Compound, Space group, Case, Functional, Result
Ge2HfO4, P42/mbc, -, MACE-MPA-0 (machine-learned potential), lowest optical phonon at the zone centre (negative if imaginary) 26.09 cm⁻¹
magnesium metagermanate ilmenite, -, -, DFT (PBEsol), lowest optical phonon at the zone centre (negative if imaginary) 197.3 cm⁻¹; mean lattice thermal conductivity at 300 K 15.33 W/(m K); lattice thermal conductivity across the c axis at 300 K 16.45 W/(m K); lattice thermal conductivity along the c axis at 300 K 13.08 W/(m K); mean lattice thermal conductivity at 300 K with a single isotope of each element 15.71 W/(m K)
SrAg2GaSi, I4mm, -, SevenNet-0 (machine-learned potential), lowest optical phonon at the zone centre (negative if imaginary) 63.15 cm⁻¹
KAuSe2, P4/mbm, -2% biaxial strain in the (100) plane, hybrid DFT (HSE06), lowest optical phonon at the zone centre (negative if imaginary) 17.39 cm⁻¹
Ga2MoWO8F2, No. 115, -1.6% uniaxial strain along [100], hybrid DFT (HSE06), lowest optical phonon at the zone centre (negative if imaginary) -63.26 cm⁻¹
AlS, P63/mmc, -, DFT (LDA), lowest optical phonon at the zone centre (negative if imaginary) 26.56 cm⁻¹
La3LuO6, P3m1, "+3.6% uniaxial strain along [0001], other dimensions held", DFT (PBEsol), lowest optical phonon at the zone centre (negative if imaginary) 49.08 cm⁻¹; mean electronic relative permittivity 4.782; long-wavelength refractive index (mean over directions) 2.187; birefringence (extraordinary less ordinary index) -0.040
CuIn2AsSe2, No. 119, -, BEEF-vdW, lowest optical phonon at the zone centre (negative if imaginary) 38.17 cm⁻¹